Sn₃SbAs₂ [P3̄m1, no. 164] / r2SCAN+rVV10 / bulk modulus 69 GPa
Co4Al3Ge [R-3m] / DFT-r2SCAN / bulk modulus 188 GPa
LaCuSn [P6₃/mmc, no. 194] / DFT-r2SCAN / bulk modulus 71 GPa
Ca₁₆OsSi₇O₃₂ [Cm, no. 8] / DFT-r2SCAN / bulk modulus 96 GPa